Q: What does rMS-RPBEl give for a neutral Mg-on-Pd antisite in Mg5Pd (P31m) (72-atom cell, Mg-rich) (remark: doubtful: it includes the strain energy of another functional's geometry)?
A: The defect formation energy is 0.32 eV.

Q: What does GGA-PBEsol give for a sodium-for-tin substitution (NaSn) in NiAs-type PtSn (P6<sub>3</sub>/mmc) (site fraction 1/16)?
A: The ΔE<sub>sub</sub> is 1.16 eV.

Task: estimate the r²SCAN+rVV10 result for Pd<sub>5</sub>Ag<sub>4</sub> (I4/mmm).
Answer: DOS within ~0.4 eV of E<sub>F</sub> 0.598 states/eV per atom

Task: estimate the BLYP result for Cs<sub>4</sub>PdPtTe<sub>4</sub> (C2/m).
Answer: calculated band gap E<sub>g</sub> 0.54 eV